Simulation summary

triclinic Cr₂O₃F in #1, transition: Curie by r2SCAN linear response → width of the magnon spectrum calculated by linear response 229 meV
monoclinic CuCo₂FeS₄ in #5 by r2SCAN linear response → width of the magnon spectrum calculated by linear response 154 meV, Weiss temperature from linear-response exchange parameters -1003 K, spin-wave velocity vsw from linear-response theory 40.9 km/s, linear-response MFA antiferromagnetic transition temperature T_N 917 K
tetragonal Rb₃MgPd₂F₉ in #123 by r2SCAN linear response → width of the magnon spectrum calculated by linear response 329 meV, Weiss temperature from linear-response exchange parameters -944 K, spin-wave velocity vsw from linear-response theory 135.5 km/s
orthorhombic Sr₂NbHO₃ in #71 by r2SCAN linear response → width of the magnon spectrum calculated by linear response 300 meV, Weiss temperature from linear-response exchange parameters -647 K, spin-wave velocity vsw from linear-response theory 149.1 km/s
tetragonal Rb₃NiPd₂F₉ in #123 by r2SCAN linear response → width of the magnon spectrum calculated by linear response 357 meV, Weiss temperature from linear-response exchange parameters -743 K, spin-wave velocity vsw from linear-response theory 82.5 km/s, linear-response MFA antiferromagnetic transition temperature T_N 985 K
tetragonal KNiFeF₆ in #99 by r2SCAN linear response → width of the magnon spectrum calculated by linear response 88 meV, Weiss temperature from linear-response exchange parameters -455 K, spin-wave velocity vsw from linear-response theory 24.5 km/s
high-temperature tetragonal La₂CuO₄ by r2SCAN linear response → width of the magnon spectrum calculated by linear response 520 meV, Weiss temperature from linear-response exchange parameters -219 K, spin-wave velocity vsw from linear-response theory 170.7 km/s, linear-response MFA antiferromagnetic transition temperature T_N 475 K
LiFeS2 in I-42d by r2SCAN linear response → width of the magnon spectrum calculated by linear response 186 meV, Weiss temperature from linear-response exchange parameters -1374 K, spin-wave velocity vsw from linear-response theory 72.5 km/s, linear-response MFA antiferromagnetic transition temperature T_N 1508 K
orthorhombic KCu(CO₃)F in #26 by r2SCAN linear response → width of the magnon spectrum calculated by linear response 137 meV, Weiss temperature from linear-response exchange parameters -199 K, spin-wave velocity vsw from linear-response theory 81.0 km/s
Th2MnAs2O2 in P-4m2 by r2SCAN linear response → width of the magnon spectrum calculated by linear response 49 meV, Weiss temperature from linear-response exchange parameters -507 K, spin-wave velocity vsw from linear-response theory 18.4 km/s
CsFeSnS4 in Cm by r2SCAN linear response → width of the magnon spectrum calculated by linear response 120 meV, Weiss temperature from linear-response exchange parameters -1014 K, spin-wave velocity vsw from linear-response theory 66.8 km/s
tetragonal CsCoO₂ in #122 by r2SCAN linear response → width of the magnon spectrum calculated by linear response 131 meV, Weiss temperature from linear-response exchange parameters -694 K, spin-wave velocity vsw from linear-response theory 46.0 km/s